Pt on Si's site in β-Si3N4 in P63/m (charge -3, spin 1/2, about C1 symmetry, nucleus: N with 3 Si at 1.72 to 1.77 Å, 4.77 Å from the atom with the most spin) was studied in HSE06, where its principal ¹⁴N hyperfine value (smallest in size) equals 4.20 MHz, its principal ¹⁴N hyperfine value (middle in size) equals 4.27 MHz, its principal ¹⁴N hyperfine value (largest in size) equals 6.17 MHz and its core-polarization part of the isotropic ¹⁴N hyperfine coupling equals -0.51 MHz.